formula  case  functional  remark  ¹⁷O quadrupolar coupling constant C_Q [MHz]
amorphous InGaZnO4 (cooled at 270 K/ps)  O atom (bonded to 1 Ga and 3 Zn; to 1 Ga and 2 Zn without the defect; 3.68 Å from the defect) at an O vacancy holding two H (charge +2; as one H on metal and a hydroxyl; the missing O was bonded to 1 In, 1 Ga and 2 Zn; nearest metals Ga at 1.8 Å, Zn at 2.1 Å, In at 2.3 Å, Zn at 2.5 Å and Zn at 3.3 Å)  LAK on r2SCAN geometries  such values missed their lab check; a learned potential made the glass  -3.83